Calculated properties

Sc₂YN₃ (101̄0) surface (space group P3̄m1), 11.3-Å-thick slab | SevenNet-0 (machine-learned potential) | surface energy 2.42 J/m²
NiAg3 (space group Pm-3m), (111) surface, 9.0 Å film | WC (remark: doubtful) | density of states within about 0.2 eV of the Fermi level 0.536 states/eV per atom
BaFe2P2O8 (space group P-1), (100) surface, 8.1 Å film | vdW-DF-C09 | ionization energy 4.56 eV
low quartz (SiO₂), (0001) surface, 5.5-Å-thick slab | PBEsol | surface energy 2.37 J/m²; vs experiment: SiO2 (quartz, P3121): mean surface energy 0.78 J/m² (powder)
NiFe (space group C2/m), (100) surface, 16.4 Å film | PBE | density of states within about 0.2 eV of the Fermi level 0.986 states/eV per atom | spin polarisation near the Fermi level -67.93 % | largest spin moment on one atom 2.825 μB
zincblende BSb, neutral vacant antimony site, periodic cell with 32 atoms | PBE+D3(BJ) | net spin moment of the cell 1 μB | largest spin moment on one atom 0.242 μB
NaSrAs (space group P-62m), neutral Na vacancy, 27-atom cell | HSE06+D3(BJ) (remark: doubtful) | net spin moment of the cell 1 μB
Ru₃IrO₈ (space group P2/m), substitutional nitrogen on the oxygen site (site 4 of 4), 12.5% N doping | AM05 | density of states within about 0.4 eV of the Fermi level 0.576 states/eV per atom
tetragonal spinel Zn₂TiO₄, substitutional copper on the zinc site (4-fold site), substitution level 1/8 | PBE | lattice constant a 6.079 Å | lattice constant c 8.476 Å | mean distance from the doped site to its 4 nearest neighbours 2.002 Å | change in volume per atom -0.201 %
B2 ScRu (110) surface, 13.6-Å-thick slab | MACE-MPA-0 (machine-learned potential) | surface energy 1.81 J/m²
hcp Ti, neutral boron interstitial, 36-atom simulation cell, with respect to the elemental phases | r²SCAN+rVV10 (remark: doubtful: it includes the strain energy of another functional's geometry) | formation energy -0.44 eV
Hg₂Zn₃S₄Se (112̄0) surface (space group R3m), 7.9-Å-thick slab | PBEsol | electron affinity 4.39 eV
InGaSe₂ (space group P3̄m1), free-standing 2D crystal, 1 monolayer | LDA (remark: doubtful: it includes the strain energy of another functional's geometry) | formation energy -0.46 eV per atom
Ba2ZrSnO6 (space group Fm-3m), neutral O vacancy, 40-atom cell, from the pure elements | SevenNet-0 (machine-learned potential) | formation energy 4.54 eV
Ge3Si3N8 (space group Pm), C substituting for N (site 6 of 8), 1 in 16 | PBE | calculated widest gap near the Fermi level 2.169 eV | calculated gap between filled and empty levels 0.520 eV
MnSb (112̄0) surface (space group P6₃/mmc), 8.0-Å-thick slab | PBEsol | work function 4.35 eV